| crystal | functional | remark | 0 K thermochemical threshold energy [eV] |
|---|---|---|---|
| CFBrI⁻ + I dissociation channel of electron attachment to an isolated CFBrI2 molecule | CCSD(T)//ωB97X-D3(BJ) | not checked against measurements | -0.63 |
| SF⁻ + Br dissociation channel of electron attachment to an isolated SFBr molecule | B2GP-PLYP-D3(BJ)//ωB97X-D3(BJ) | not checked against measurements | 0.03 |
| gas-phase dissociative electron attachment e⁻ + SnH3(NHMe) → SnH2(NHMe) + H⁻ | B2GP-PLYP-D3(BJ)//ωB97X-D3(BJ) | not checked against measurements | 2.45 |
| gas-phase dissociative electron attachment e⁻ + SiMe3(StBu) → SiMe3 + StBu⁻ | r2SCAN-D4//ωB97X-D3(BJ) | not checked against measurements | 1.68 |